First-principles data

At the r2SCAN+rVV10 level, C6H14Cl4N2Pd (space group P-1, triclinic) shows a shortest N–H bond length of 1.04 angstrom, a shortest H–C bond length of 1.09 angstrom, a shortest H–Cl bond length of 2.11 angstrom and a shortest Pd–Cl bond length of 2.31 angstrom.